Calculated properties

According to r2SCAN, for the best-conducting or the mean polarisation, BaHgGe (space group P-6m2) has a lowest plasmon energy (best-conducting or mean polarization) of 9.55 eV.

According to r2SCAN, for the best-conducting or the mean polarisation, CuLi2Si (space group F-43m) has a lowest plasmon energy (best-conducting or mean polarization) of 2.43 eV.